Computed values

Q: What does vdW-DF2 give for Au3Sn3BiSb2 in P1, No. 1 (remark: doubtful: it includes the strain energy of another functional's geometry)?
A: The energy of mixing ΔE_mix (reference states: AuSnSb and AuSnBi, both in space group R3) is -0.427 meV per atom.